r2SCAN with HSE06 band edges + a polaron self-interaction correction gives S on the O site in cubic MgO (space group Fm3̄m, cubic) (remark: may be too deep; the host's gap may be too narrow) a trap level E_t − E_v (0/+) of 1.17 eV and a trap depth E_c − E_t (0/+) of 5.37 eV.